Computed values

Formula & Space group & Case & Functional & Result & expt. \\
\hline
LaNbC2 & P4/mmm, tetragonal & - & PBE & lowest Γ-point phonon frequency excluding acoustic modes (imaginary reported as negative) -452.7 cm^-1 & - \\
Li2SnN2 & P-3m1 & - & PBEsol & lowest Γ-point phonon frequency excluding acoustic modes (imaginary reported as negative) 252.9 cm^-1 & - \\
Ti3V5C4 & P3m1, trigonal & - & PET-OMat-S (machine-learned potential) & lowest Γ-point phonon frequency excluding acoustic modes (imaginary reported as negative) 21.27 cm^-1 & - \\
SiGe & P-6m2, hexagonal & -1% [11-20] uniaxial strain & PET-OMat-S (machine-learned potential) & lowest Γ-point phonon frequency excluding acoustic modes (imaginary reported as negative) 74.10 cm^-1 & - \\
PdFe & P-6m2, hexagonal & - & PET-OMat-S (machine-learned potential) & lowest Γ-point phonon frequency excluding acoustic modes (imaginary reported as negative) 126.1 cm^-1 & - \\
La2TiInO6 & R-3, rhombohedral & - & SevenNet-l3i5 (machine-learned potential) & lowest Γ-point phonon frequency excluding acoustic modes (imaginary reported as negative) -40.40 cm^-1 & - \\
monoclinic indium(II) selenide & C2/m, monoclinic & - & r2SCAN+D3(BJ) & lowest Γ-point phonon frequency excluding acoustic modes (imaginary reported as negative) 62.21 cm^-1 & - \\
Ga6As2PSb3 & P31m & - & PBE & lowest Γ-point phonon frequency excluding acoustic modes (imaginary reported as negative) 47.16 cm^-1 & - \\
2H-stannic sulfide & - & +2% [1-100] uniaxial strain & revPBE+D3(BJ) & lowest Γ-point phonon frequency excluding acoustic modes (imaginary reported as negative) 198.5 cm^-1 & - \\
Ge3Si5 & Cm, monoclinic & +0.75% [100] uniaxial strain & Tersoff (force field) & lowest Γ-point phonon frequency excluding acoustic modes (imaginary reported as negative) 136.1 cm^-1 & - \\
B5P3As2 & R3m, rhombohedral & - & MACE-MPA-0 (machine-learned potential) & lowest Γ-point phonon frequency excluding acoustic modes (imaginary reported as negative) 100.1 cm^-1 & - \\
TaVSe5 & C2/m, monoclinic & - & PET-MAD-S 1.6 (machine-learned potential) & lowest Γ-point phonon frequency excluding acoustic modes (imaginary reported as negative) -37.48 cm^-1 & - \\
molybdenum mononitride & P6_3/mmc, hexagonal & (0001) in-plane biaxial strain of +2% & LDA & lowest Γ-point phonon frequency excluding acoustic modes (imaginary reported as negative) 115.5 cm^-1 & - \\
CdZnS2 & P3m1 & -3% biaxial strain in the (0001) plane & PBE & lowest Γ-point phonon frequency excluding acoustic modes (imaginary reported as negative) 28.89 cm^-1 & - \\
AuAg9In2 & Cmmm, orthorhombic & - & PET-MAD-S 1.6 (machine-learned potential) & lowest Γ-point phonon frequency excluding acoustic modes (imaginary reported as negative) 42.45 cm^-1 & - \\
In2Hf2O7 & C2/m, monoclinic & - & MACE-MPA-0 (machine-learned potential) & lowest Γ-point phonon frequency excluding acoustic modes (imaginary reported as negative) 45.53 cm^-1 & - \\
B1 caesium iodide & - & (111) in-plane biaxial strain of +3% & PBEsol & lowest Γ-point phonon frequency excluding acoustic modes (imaginary reported as negative) 56.30 cm^-1; mean electronic dielectric constant ε∞ 2.852; long-wavelength index of refraction (isotropic average) 1.689; Δn (ne − no) -0.015 & unstrained CsI (Pm-3m): electronic permittivity = 3 (table mostly at 300 K), refractive index = 1.79 (emission peak 550 nm) \\
SiGe7 & P-43m, cubic & (110) in-plane biaxial strain of +2% & GFN1-xTB (tight binding) & lowest Γ-point phonon frequency excluding acoustic modes (imaginary reported as negative) 65.91 cm^-1 & - \\
MgZn2Se3 & P3m1, trigonal & - & PBE & lowest Γ-point phonon frequency excluding acoustic modes (imaginary reported as negative) 46.33 cm^-1; mean electronic dielectric constant ε∞ 6.362 & - \\
LaLuSe3 & P2_1/m, monoclinic & - & PBE & lowest Γ-point phonon frequency excluding acoustic modes (imaginary reported as negative) 38.65 cm^-1 & - \\
MgCuO2 & R-3m & - & PET-OMat-S (machine-learned potential) & lowest Γ-point phonon frequency excluding acoustic modes (imaginary reported as negative) -129.8 cm^-1 & - \\
Sc2InGaS6 & P-3m1, trigonal & - & MACE-MPA-0+D3(BJ) (machine-learned potential) & lowest Γ-point phonon frequency excluding acoustic modes (imaginary reported as negative) 21.96 cm^-1 & - \\
TiCoCu & Imma, orthorhombic & - & PET-OMat-S (machine-learned potential) & lowest Γ-point phonon frequency excluding acoustic modes (imaginary reported as negative) -77.76 cm^-1 & - \\
WMoS2Se2 & P-6m2 & - & SevenNet-l3i5+D3(BJ) (machine-learned potential) & lowest Γ-point phonon frequency excluding acoustic modes (imaginary reported as negative) 18.81 cm^-1 & - \\